{"compound": "W interstitial in a-Al3O3N", "system": "E_F = E_CBM − E_g/2", "method": "r2SCAN", "remark": "not checked against measurements; a learned potential made the glass; a higher charge may be more stable", "most stable charge state [e]": 3}
{"compound": "amorphous Al2O3 with 7.2 F per nm²", "system": "ligand transfer F* + B(CH3)3 → CH3* + BF(CH3)2, which hands CH3 to a top Al atom (originally bonded to 2 O and 2 F), 1.11 nm² cell", "method": "r2SCAN+rVV10", "remark": "one patch of a glass that a learned potential made; the surface is metastable, as it has a lower form", "zero-point correction to the activation barrier (from the adsorbed state) [eV]": 0.01, "zero-point correction to the transition-state energy (relative to the separated reactants) [eV]": 0.05, "zero-point correction to the adsorption energy before reaction [eV]": 0.04, "zero-point correction to the reaction energy (from the separated reactants to the separated products) [eV]": 0.00}
{"compound": "hydroxyl-covered monoclinic HfO2(001) with a bridging OH density of 7.6 × 10¹⁴ cm⁻²", "system": "F atom (in C5HF6O2; bonded to C; one of 6 alike) of reacted hexafluoroacetylacetone (enol) (split into C5HF6O2 (on Hf) and H (on O)), at a coverage of 0.95/nm²", "method": "r2SCAN on r2SCAN+rVV10 geometries", "remark": "other products may be lower", "Bader charge of F (ground state) [e]": -0.67, "Bader charge of F (with the core hole, counting its charge) [e]": 0.07, "adsorbate's gain of Bader electrons with the core hole (which overstates the charge transfer)": 0.09, "range of the initial-state F 1s shifts over the like atoms (highest less lowest) [eV]": 0.30}
{"compound": "Ru(C2H5)Cp(CO)2_ads → Ru(CH3CH)Cp(CO)2_ads + H_ads on Ru(0001) precovered with 7.5 nm⁻² CO", "system": "in-plane cell area 1.59 nm²", "method": "RPBE//rev-vdW-DF2", "remark": "the reactant is unbound in this method, so this means little", "activation barrier from the adsorbed reactant [eV]": 0.52}